Simulation summary

Formula  Theory  Remark  Result
P-6m2 TaN(10-10) on P63/mmc CuAlO2(10-10)  r2SCAN+rVV10  this method failed a lab check: work of separation  work of interfacial separation 1.18 J m-2
film of PbBrF (001) [P4/nmm] on HfPdSn (100) [F-43m]  r2SCAN+rVV10  -  work of interfacial separation 0.48 J m-2; shortest nearest-neighbour distance across the interface 2.70 Å; interface dipole 0.28 eV
film of GaN (110) [F-43m] on ZrO2 (111) [Fm-3m]  r2SCAN+rVV10  -  work of interfacial separation 1.85 J m-2; shortest nearest-neighbour distance across the interface 1.88 Å; interface dipole 0.27 eV
film of CdZnTe2 (001) [P-4m2] [zincblende (100)] on Ge (100) [Fd-3m]  r2SCAN+rVV10  -  work of interfacial separation 0.90 J m-2; shortest nearest-neighbour distance across the interface 2.38 Å; interface dipole -0.23 eV
CuAu (101) on top of anti-CdI2-type Nb2C (01−12)  r2SCAN+rVV10  -  work of separation (WoS) 3.15 J m-2; min(W_sep, 2γ_metal) 2.81 J m-2; θ_c 0 deg; interface spacing 1.85 Å
film of Sr2Sn (100) [Pnma] on Ta2O5 (100) [C2/c]  r2SCAN+rVV10  -  work of interfacial separation 1.02 J m-2; shortest nearest-neighbour distance across the interface 2.46 Å; interface dipole -2.00 eV
P63/mmc Mg(0001) on Pnma Sb2S3(100)  r2SCAN+rVV10  this method failed a lab check: work of separation  work of interfacial separation 1.32 J m-2
P63/mmc AlTi4N3(0001) on Fm-3m Ba2MgWO6(111)  r2SCAN+rVV10  this method failed a lab check: work of separation  work of interfacial separation 1.49 J m-2
film of Mo3Ge (100) [Pm-3n] on Ca4P2O (001) [I4/mmm]  r2SCAN+rVV10  this method failed a lab check: work of separation  work of interfacial separation 1.75 J m-2
P63/mmc Zr(0001) on R-3m Sr3V2O8(0001)  r2SCAN+rVV10  this method failed a lab check: work of separation  work of interfacial separation 1.56 J m-2
film of YB6 (111) [Pm-3m] on CaSb2O6 (11-20) [P-31m]  r2SCAN+rVV10  this method failed a lab check: work of separation  work of interfacial separation 2.34 J m-2
film of HfO2 (010) [Pbca] on Gd3NbO7 (010) [Cmcm]  r2SCAN+rVV10  -  work of interfacial separation 1.73 J m-2; shortest nearest-neighbour distance across the interface 1.94 Å; interface dipole -0.25 eV
film of Si (110) [Fd-3m] on Sc2O3 (110) [Ia-3]  r2SCAN+rVV10  -  work of interfacial separation 1.19 J m-2; shortest nearest-neighbour distance across the interface 1.70 Å; interface dipole 2.73 eV
P21/c Pb2O3(10-1) on R-3m CuAlO2(01-12)  r2SCAN+rVV10  -  work of interfacial separation 1.23 J m-2; shortest nearest-neighbour distance across the interface 1.88 Å; interface dipole -0.15 eV
film of BeTe (110) [F-43m] on ZnGeAs2 (110) [I-42d], fit 4  r2SCAN+rVV10  -  work of separation (WoS) 0.50 J m-2; smallest atom-to-atom distance between the two slabs 2.18 Å; interface dipole -0.21 eV
film of Ru (0001) [P6_3/mmc] on AcCl3 (11-20) [P6_3/m]  r2SCAN+rVV10  this method failed a lab check: work of separation  work of interfacial separation 0.47 J m-2
film of CaWO4 (001) [I4_1/a] on LaBO3 (101) [Pnma]  r2SCAN+rVV10  -  work of interfacial separation 0.93 J m-2; shortest nearest-neighbour distance across the interface 2.43 Å; interface dipole 1.29 eV
film of Ta (110) [Im-3m] on Co3O4 (110) [Fd-3m]  r2SCAN+rVV10  this method failed a lab check: work of separation  work of interfacial separation 4.57 J m-2
film of MoSi2 (110) [I4/mmm] on LaMg (110) [Pm-3m]  r2SCAN+rVV10  -  work of interfacial separation 2.68 J m-2; shortest nearest-neighbour distance across the interface 2.68 Å; Φ(MoSi2) − Φ(LaMg) 0.80 eV
P-3m1 Ta2C(0001) on Cmcm YBO3(100)  r2SCAN+rVV10  this method failed a lab check: work of separation  work of interfacial separation 1.76 J m-2
Ag (001) on top of TiAl-terminated antiperovskite-type Ti3AlC (001)  r2SCAN+rVV10  -  work of separation (WoS) 2.34 J m-2; min(W_sep, 2γ_metal) 2.34 J m-2; θ_c 36 deg; interface spacing 2.19 Å
K (110) on top of Ti-terminated 211 MAX-type Ti2AlN (0001)  r2SCAN+rVV10  -  work of separation (WoS) 1.16 J m-2; min(W_sep, 2γ_metal) 0.26 J m-2; θ_c 0 deg; interface spacing 3.24 Å
film of Hf3Si2 (110) [P4/mbm] on CdP2 (100) [Pna2_1]  r2SCAN+rVV10  this method failed a lab check: work of separation  work of interfacial separation 3.10 J m-2
Pm-3m SrHg(110) on Pm-3m NiAl(110)  r2SCAN+rVV10  -  work of interfacial separation 1.89 J m-2; shortest nearest-neighbour distance across the interface 2.83 Å; Φ(SrHg) − Φ(NiAl) -2.11 eV